Computed values

YAl3N4 in Cm, No. 8, iron replacing yttrium, ordered alloy, under the most favorable growth conditions for the defect, Δμ_Fe = 0 eV and Δμ_Y = -2.89 eV relative to the elemental phases by r2SCAN with HSE06 band edges (remark: the host itself is unstable; the chemical potentials are unsure; the defect may not keep this charge in a larger cell; not checked against measurements) -> defect formation energy ΔHD,q (q = +3, EF = EV) -2.59 eV
HN(CH3)2 adsorbed on the Al/Co-terminated CoAl(110) surface by detailed balance with unit sticking on r2SCAN+rVV10//rev-vdW-DF2 (remark: the same calculation in rev-vdW-DF2 missed its lab check on binding energies; the slab's lower magnetic state isn't used) -> lg(k_des/s⁻¹) at T = 200 °C 4.6, lg(k_des/s⁻¹) at T = 300 °C 6.7, lg(k_des/s⁻¹) at T = 400 °C 8.2
vacancy of O at the 180° domain wall on (11-20) in R3c LiNbO3, Y-wall geometry, charge state +2, defect at (0.25, 0.625, 0.875) in the paraelectric parent's rhombohedral setting, one defect per 82 Å² of wall area by PBEsol on r2SCAN+rVV10 geometries (remark: not checked against measurements) -> activation energy for motion of an equal area of pristine domain wall 0.172 eV
gaseous Ta(SiMe3)F4, name: tetrafluoro(trimethylsilyl)tantalum by ωB97M-V//ωB97X-D3(BJ) -> fraction of the orbital vacated by vertical ionization not spanned by the occupied free-atom shells 5 %, √⟨r²⟩ of the orbital emptied upon vertical ionization 1.9 angstrom
clean Si(001)-2x1, one subsurface P just under the site, reaction BH3(g) → BH2* + H* (dissociative adsorption) at the two atoms of one dimer (bare Si and bare Si), A = 2.36 nm² per surface cell by r2SCAN+rVV10 (remark: the saddle covers only a later part of the step) -> d(B–Si) at the TS (bond formed) 1.99 angstrom, d(H–Si) at the TS (bond formed) 1.53 angstrom, d(B–H) at the TS (bond cleaved) 1.83 angstrom, lower limit of the transition-state imaginary frequency 309 cm^-1
niobium nitride in P-6m2, No. 187, vacancy-mediated migration of silicon, substituting for N, as a complex with a vacant N site by r2SCAN meta-GGA -> QTAIM charge of Si in the ground-state configuration -0.68 e, magnetic moment of Si in the lowest-energy state 0.0 Bohr magnetons, relaxation volume Ω_rel of the lowest-energy state 11.8 Å^3, shortest Si-Nb distance in the lowest-energy state 2.34 angstrom, shortest Si-N distance in the lowest-energy state 2.93 angstrom
aqueous conversion of [Al(H3SiO4)2(H2O)4]⁺ (octahedral, singlet, ligand bound by 2 O, protonated at O ×6) to [Al(H3SiO4)2(H2O)3]⁺ (trigonal bipyramidal, singlet, ligand bound by 2 O, protonated at O ×6), balanced by liquid water; ligand, in any protonation state: silicate by ωB97M-V/SMD//B3LYP-D4 with no outer waters (remark: not checked against measurements) -> change in standard Gibbs free energy at 25 °C 8.3 kJ/mol
H on O's site in a stack of monoclinic HfO2(001) between TaN(001) electrodes, 2.3 Å from the electrode's outer plane at interface 1, at a site bonded to 2 Hf + 1 Ta, 7.5×10¹³ per cm² by r2SCAN meta-GGA (remark: one site in one model; the defect moves or rebonds away from this site; includes a wider rearrangement of the stack; another form of the defect shifts it differently; only its sign was checked against measurements) -> shift in electron barrier height (positive if the EWF increases) -0.19 eV
Ga2O3 in the amorphous phase, Ga atom (bonded to 5 O; 3.86 Å from the defect) at an O vacancy (charge 0; the missing O was bonded to 3 Ga; nearest metals Ga at 1.6 Å, Ga at 1.6 Å, Ga at 1.9 Å, Ga at 3.4 Å and Ga at 3.5 Å) by LAK on r2SCAN geometries (remark: such values missed their lab check; a learned potential made the glass) -> quadrupole interaction constant C_Q of the ⁷¹Ga nucleus 25.3 MHz
amorphous In-Ga-Zn oxide (In:Ga:Zn = 2:1:3), O atom (neighbours Zn at 1.91 Å (which has 4 O), Zn at 1.91 Å (4 O), Zn at 1.96 Å (4 O), Zn at 2.30 Å (5 O); 2.58 Å from the defect) at an O vacancy (charge +2; the missing O was bonded to 1 In and 2 Zn; nearest metals Zn at 2.2 Å, Zn at 2.3 Å, In at 2.4 Å, Zn at 3.1 Å and In at 3.1 Å) by LAK on r2SCAN geometries (remark: such values missed their lab check; a learned potential made the glass) -> ¹⁷O NMR quadrupolar coupling parameter C_Q 4.26 MHz, electric field gradient asymmetry parameter 0.39
the reaction CH3CCH* → CH3CC* + H* on Al/Rh-terminated RhAl(110) by harmonic transition-state theory on rev-vdW-DF2 (remark: this method missed its lab check on barriers) -> log10 of the forward rate coefficient in s⁻¹ at 200 °C 1.1, log10 of the forward rate coefficient in s⁻¹ at 300 °C 3.4, log10 of the forward rate coefficient in s⁻¹ at 400 °C 5.1, log10 of the reverse rate constant in s⁻¹ at 300 °C, per site at unit coverages 5.8, log10 of the reaction probability per gas-surface collision at 300 °C 0.0
isolated neutral Y–Pt atom pair, spin-polarized (unrestricted), lowest state found by scalar-relativistic ωB97M-V (remark: unlike r2SCAN's) -> 2M_S at R = 0.8 Å 1
gaseous Lu(OH)2, name: dihydroxolutetium by binary-encounter-Bethe (BEB) theory on Hartree-Fock orbitals with an ωB97M-V threshold (remark: not checked against measurements; Hartree-Fock's electronic state may differ from DFT's) -> total ionisation cross section σ_ion for 50 eV electrons 7.46 Å², total ionisation cross section σ_ion for 70 eV electrons 7.98 Å², total ionisation cross section σ_ion for 100 eV electrons 7.98 Å², total ionisation cross section σ_ion for 200 eV electrons 6.83 Å², total ionisation cross section σ_ion for 500 eV electrons 4.50 Å², total ionisation cross section σ_ion for 1000 eV electrons 2.97 Å²
silicon-I, cobalt on a lattice site, charge 0, spin 1/2, about C3v symmetry, nucleus: Co with 4 Si at 2.31 to 2.33 Å, part of the defect and with the most spin by r2SCAN on HSE06 geometries (remark: transition-metal guests' couplings missed their lab check; not fully relaxed; may be spin-contaminated; the orbital term is left out, and may be large; in a test radical the isotropic part was over 25% off the all-electron value) -> A_iso(⁵⁹Co) -28.4 MHz, ⁵⁹Co dipolar hyperfine term A_dip (A∥ = A_iso + 2A_dip) 73.0 MHz
bare buckled-dimer Ge(100), p(2×2) cell, following HF adsorption to 6.3 × 10¹⁴ molecules cm⁻², reaction HF(g) → HF(surface, split or whole), surface area of 1.28 nm² per cell by RPBE//r2SCAN+rVV10 (remark: r2SCAN+rVV10 missed its lab check on metals; a rebuilt layer, which a real surface needn't reach) -> average reaction energy from zero to this coverage -0.64 eV, avg. reaction energy, initial coverage 4.7 nm⁻², final coverage as stated -0.43 eV
interstitial Mg in amorphous AlN, charge q = +2, average of all cells by HSE06 on r2SCAN geometries (remark: not checked against measurements; a learned potential made the glass) -> barrier to diffuse 10 Å from its lowest-energy site 2.76 eV
orthorhombic (oIII, Pca2_1) ZrO2 with 3.12% of its oxygen sites left vacant without charge compensation, epitaxial (111) film, +2% in-plane biaxial strain, Zr32O62 supercell, single domain, 1 = long axis, 3 = direction of P with fluorite as reference by DFT (PBEsol) (remark: not checked against measurements) -> C11 304 GPa, C22 342 GPa, C33 323 GPa, C23 107 GPa, C13 86 GPa, C12 114 GPa
indium-doped wurtzite GaN (33.3% of cation sites), (0001) film, equibiaxial strain -1%, one SQS realization (Ga32In16N48), single polarization domain by DFT-LDA (remark: the same calculation in r2SCAN+rVV10 missed its lab check) -> piezoelectric charge constant d33,f of a clamped film, perpendicular to the film plane 2.41 pm/V
Sc-substituted polar orthorhombic Hf0.75Zr0.25O2 with Sc on 6.25% of cation sites and 1.56% of the O sites vacant to compensate it, σ = 0, single SQS configuration, Hf23Zr7Sc2O63 by DFT (PBEsol) (remark: not checked against measurements) -> ε∞ (mean) 5.18
gas-phase dissociation InMe(hfac)⁻ → In(hfac) + CH3⁻, hfac: hexafluoroacetylacetonato by ωB97M-V//ωB97X-D3(BJ) (remark: not checked against measurements) -> fragmentation energy at 0 K 2.98 eV
Mg2Rh5GeB2 in P4/mbm, No. 127, r2SCAN lattice parameters and atomic positions by LAK + Boltzmann transport with a constant relaxation time (remark: the same calculation in r2SCAN missed its lab check on Hall coefficients for a constant mean free path) -> weak-field ordinary Hall coefficient at 295 K with the magnetic field along the a axis 10.6 ×10⁻¹⁰ m³/C, weak-field ordinary Hall constant at 295 K for a c-axis field (positive if hole-like) 7.94 ×10⁻¹⁰ m³/C, orientation-averaged normal Hall coefficient at 295 K (low field, negative for n-type conduction) 9.73 ×10⁻¹⁰ m³/C
InGaZnO4 in the amorphous phase, O atom (neighbours Zn at 1.95 Å (which has 6 O), Ga at 1.95 Å (6 O), Zn at 2.00 Å (5 O), In at 2.17 Å (7 O)), quenched structure 7, no defects, broadening of 1 eV, energy axis shifted so the ZnO peak matches experiment by LAK with a full core hole on r2SCAN geometries (remark: such values missed their lab check; a learned potential made the glass) -> O K-edge onset energy (σ = 0.25 Mb) 532.22 eV, O K-edge XAS intensity-weighted average energy (IWAE, 528–548 eV) 539.13 eV, O K-edge XANES peak energy (peak 1 of 3) 534.1 eV, energy of the 2nd of 3 peaks in the O K-edge XANES 539.5 eV, O K-edge XANES peak position (peak 3 of 3) 546.1 eV
cell of 16 MgO formula units in the NaCl structure with 4 Be substituting for Mg, +2% biaxially strained (001) film modeled by one SQS, P1 space group, pseudocubic axes chosen so that a ≤ b by DFT-LDA (remark: the same calculation in PBEsol on the r2SCAN+rVV10 structure missed its lab check) -> high-frequency dielectric constant along a 3.16, relative permittivity at optical frequencies for E ∥ b 3.17, high-frequency dielectric constant along c 3.12
α-cristobalite SiO2(101) with 4.9 single silanols per nm², band of the twist of SiH2 bonded to I and O (mixed with the rock of SiH2 bonded to I and O; one mode per cell) at the reacting site after the step O-H* + SiH2I2 → O-SiH2I* + HI, 1.6 nm² cell by rev-vdW-DF2 (remark: such values missed their lab check in r2SCAN+rVV10; the product may have lower forms) -> harmonic frequency ω 700 cm^-1